Simulation summary

At the HSE06@PBE level, an isolated sheet of Bi$_3$SbTe$_6$ in Cm, No. 8 (1-layer slab) shows an electron affinity of 4.08 eV.
At the r²SCAN level, an isolated sheet of GeSSe shows an electron affinity of 5.80 eV.
At the PBE+D3(BJ) level, the (110) face of pyrite-type zinc diselenide (film 8.8 angstroms in thickness) shows an electron affinity of 4.23 eV.
According to HSE, the (11$\bar{2}$0) face of Ga$_2$Al$_3$Sb$_5$ in Cm, No. 8 (film 6.5 angstroms in thickness) has an electron affinity of 4.60 eV.
According to HSE03, the (100) face of TiWO$_5$ in Pmn2$_1$, No. 31 (film 7.6 angstroms in thickness) has an electron affinity of 4.56 eV.
According to LAK, the (110) surface of CaC2-I in I4/mmm (13.5 Å film) has an electron affinity of 3.28 eV.
According to PW91, the (11$\bar{2}$0) face of Sn$_4$PbS$_3$Te$_2$ in R3m, No. 160 (film 6.5 angstroms in thickness) has an electron affinity of 3.80 eV.
At the PBE+D3(BJ) level, an isolated sheet of BiSb$_3$Te$_6$ in Pm, No. 6 (2 layers thick) shows an electron affinity of 4.31 eV.